DFT results

melt-quenched amorphous InGaZnO4 (quench rate 3 K/ps), In atom (bonded to 5 O at 2.05 to 2.18 Å), defect-free, melt-quenched sample 3 by r2SCAN with semicore states (remark: such values missed their lab check, which had only other elements; a learned potential made the glass) -> C_Q(¹¹⁵In) 166 MHz